Computed values

When Hf2TiVO8 (space group Pmm2) (at 3 GPa) is calculated with PBEsol, the DOS within ~0.4 eV of E_F is 0.241 states/eV per atom, the spin polarization near E_F is 80.39 % and the largest on-site spin moment is 0.875 μB.
When W4Te7S (space group Pm) ((001) in-plane biaxial strain of +1.5%, no out-of-plane cell relaxation) is calculated with optB88-vdW, the DOS within ~0.4 eV of E_F is 0.290 states/eV per atom.
We ran LDA (VWN) on CrHgO2 (space group R-3m) (++−− spin pattern) and found that its DOS within ~0.4 eV of E_F is 0.723 states/eV per atom, its largest on-site spin moment is 1.953 μB and its total energy with respect to the solution started from parallel spins is 94.74 meV per Cr atom.
When PtNiGe2 (space group Pm) (+2.4% (100) biaxial strain) is calculated with r2SCAN, the DOS within ~0.4 eV of E_F is 0.293 states/eV per atom, the E(ε) − E(0) is 11.34 meV/atom and the mean biaxial stress (tension positive) is 4.975 GPa.
When Pb3ZrTiRuO9 (space group Amm2) (+2.4% biaxial strain in the (100) plane) is calculated with r2SCAN, the DOS within ~0.4 eV of E_F is 0.122 states/eV per atom, the spin polarization near E_F is -88.55 %, the largest on-site spin moment is 1.215 μB, the E(ε) − E(0) is 9.883 meV/atom and the mean biaxial stress (tension positive) is 4.559 GPa.
We ran r2SCAN on La4Y2Si3Se3 (space group C2/m) and found that its DOS within ~0.4 eV of E_F is 0.349 states/eV per atom.
When Ta2Cr2AlC3 (space group P63/mmc) is calculated with PBEsol, the DOS within ~0.4 eV of E_F is 0.502 states/eV per atom, the spin polarization near E_F is 7.23 % and the largest on-site spin moment is 0.796 μB.
We ran PBEsol on Co2Sn3 (space group P-4c2) (+1% (001) biaxial strain) and found that its DOS within ~0.4 eV of E_F is 0.715 states/eV per atom and its mean biaxial stress (tension positive) is 2.109 GPa.
We ran revTPSS on Ta2Ni5Pd5 (space group Pmmm) (-3% strain applied along the [010] axis) and found that its DOS within ~0.4 eV of E_F is 0.789 states/eV per atom.
When CuInSe2 (space group Cmmm) (P2/m order with 67% unlike pairs) is calculated with PBEsol, the DOS within ~0.4 eV of E_F is 0.378 states/eV per atom.
When Y6As2P3Te (space group C2/m) (on the lattice of La6As2P3Te) is calculated with PBEsol, the DOS within ~0.4 eV of E_F is 0.240 states/eV per atom, the VRH shear modulus G is 35.13 GPa, the Hill-averaged Young's modulus is 79.53 GPa, the Poisson's ratio (Voigt–Reuss–Hill average) is 0.132, the polycrystalline longitudinal elastic wave velocity v_l is 4.324 km s⁻¹ and the transverse sound velocity v_t of the polycrystalline aggregate is 2.815 km s⁻¹.
We ran HSE06 on TaTi3V6W2 (space group R-3m) (R-3m order with 38% unlike pairs) and found that its DOS within ~0.4 eV of E_F is 1.271 states/eV per atom.